When Mn2HF3 in P42/m is calculated with r2SCAN+U, the elastic shear modulus is 29 GPa and the Young's modulus E is 78 GPa.

We ran r2SCAN+rVV10 on YAl3N4 in Cm and found that its bulk modulus B is 170 GPa.

We ran r²SCAN on the (0001) surface of In3GaO6 in R3 and found that its surface energy σ is 1.27 J m⁻².

When the WMoSe₂S₂ (102̄) surface in Pm, no. 6 is calculated with r2SCAN+rVV10 (remark: may be polar), the surface energy σ is 0.98 J m⁻².

When In₄S₃ in Pnma, no. 62 is calculated with HSE, the calculated Eg^dir is 1.92 eV.

When AgCuZnAlSe₄ in I4̄, no. 82 is calculated with r2SCAN+rVV10, the spectral width of the transparent region above the lowest plasmon frequency is 0.00 eV, the width of the photon-energy interval showing hyperbolic behaviour is 0.29 eV, the C*ab is 8, the perceptual lightness L* is 45, the colour coordinate a* is -3 and the b* value is -8.

When NiPdO3 in R-3 is calculated with r²SCAN, the density ρ is 6.95 g/cm3, the formation energy ΔEcp relative to the most competing phases is 1 meV/atom and the cohesive energy of the solid is 4.26 eV atom⁻¹.

When the Ni₃Pt (101̄0) surface in P6₃/mmc, no. 194 is calculated with r²SCAN, the work function is 4.77 eV.